Computed values

PBEsol predicts that sinoite (Si2N2O) ((001) biaxial strain, ε = +3%) has a distance from silicon to the furthest atom in its first coordination sphere of 1.760 Å and a (001) out-of-plane strain of -1.119 %. PBEsol predicts that ordered TiSi0.5Ge0.5 in P21/m, monoclinic ((001) biaxial strain, ε = +0.5%) has a distance from silicon to the furthest atom in its first coordination sphere of 2.830 Å and a (001) out-of-plane strain of -0.466 %. PBEsol predicts that SnSi5Ge6 in C2, monoclinic ((010) biaxial strain, ε = +2%) has a distance from silicon to the furthest atom in its first coordination sphere of 2.459 Å and a (010) out-of-plane strain of -1.585 %. LDA gives GeSi2N4 in Pm, monoclinic (-1% uniaxial deformation along [010]) a distance from silicon to the furthest atom in its first coordination sphere of 1.765 Å and a ⟨ε_⊥⟩ of 0.211 %. PBE predicts that ordered CoGe0.5Si0.5 in P21, monoclinic (+1% uniaxial deformation along [010]) has a distance from silicon to the furthest atom in its first coordination sphere of 2.849 Å and a ⟨ε_⊥⟩ of -0.301 %. r²SCAN gives ordered ZnSi0.25Ge0.75N2 in P1, triclinic (+2.4% uniaxial deformation along [010]) a distance from silicon to the furthest atom in its first coordination sphere of 1.789 Å and a ⟨ε_⊥⟩ of -0.580 %. LDA gives GeSiO4 in C2 (-1.6% biaxial strain in the (001) plane) a distance from silicon to the furthest atom in its first coordination sphere of 1.628 Å and a (001) out-of-plane strain of 0.469 %. PBEsol gives ordered Li2MgSi0.5Sn0.5 in Cmm2, orthorhombic (+2% uniaxial deformation along [001]) a distance from silicon to the furthest atom in its first coordination sphere of 3.494 Å and a ⟨ε_⊥⟩ of -0.643 %.